{"compound": "monoclinic yttria", "space_group": "C2/m", "system": "Si on the O site (site 3 of 5), 1/27 substitution", "method": "r2SCAN+D3(BJ)-ATM", "substitution energy [eV]": 10.63}
{"compound": "Sc3Te4", "space_group": "C2/m", "system": "(001) surface, 6.3 Å film", "method": "DFT-PBEsol", "DOS within ~0.2 eV of E_F [states/eV per atom]": 0.654}
{"compound": "Y8Si3Te3Se", "space_group": "R-3m", "system": "neutral Se interstitial, 30-atom simulation cell", "method": "DFT-r2SCAN", "DOS within ~0.4 eV of E_F [states/eV per atom]": 0.313}
{"compound": "Ba3SrNb2O9 (barium strontium niobium oxide)", "space_group": "P-3m1", "system": "Si on the O site (6-fold site), 1/18 substitution", "method": "DFT-r2SCAN", "c-axis lattice parameter [Å]": 7.585, "⟨d⟩ from the doped site to its 2 NNs [Å]": 2.636, "volume change per atom [%]": 3.944}
{"compound": "W2V2S7Se", "space_group": "P3m1", "system": "Cl on the S site (site 6 of 7), 1/21 substitution", "method": "rVV10", "substitution energy [eV]": -0.50}
{"compound": "Nb3S4 (niobium sulfide)", "space_group": "P-3m1", "method": "vdW-DF3-opt2", "E_f [eV/atom]": -1.27}
{"compound": "KScO2 (potassium scandium oxide)", "space_group": "P6_3/mmc", "system": "(11-20) face, d_slab = 6.4 Å", "method": "DFT-HSE06", "calculated minimum vertical band gap [eV]": 3.678}
{"compound": "PbGeTeO6", "space_group": "P312", "method": "DFT-PBEsol", "conduction-band effective mass [m0]": 0.41}
{"compound": "Pd-Zn-Ga-Sn compound Pd4Zn2GaSn", "space_group": "P4/mmm", "system": "Ni on the Zn site (14-fold site), 1/8 substitution", "method": "DFT-PBEsol", "substitution energy [eV]": 0.38}
{"compound": "K2SbBr5 (001)", "space_group": "C2", "system": "d_slab = 15.7 Å", "method": "DFT-HSE06", "ionization potential [eV]": 6.12}
{"compound": "CdZn3S3Se", "space_group": "Pma2", "method": "DFT-HSE06", "calculated largest gap near E_F [eV]": 2.644, "calculated E_gap (HOMO-LUMO) [eV]": 2.644}
{"compound": "PuAs", "space_group": "Fm-3m", "method": "BEEF-vdW", "DOS within ~0.4 eV of E_F [states/eV per atom]": 2.774, "spin polarization ratio near the Fermi energy [%]": 98.43, "maximum atom-resolved spin moment [μ_B]": 5.037, "expt.": "ordered moment 0.58 μB (for Pu)"}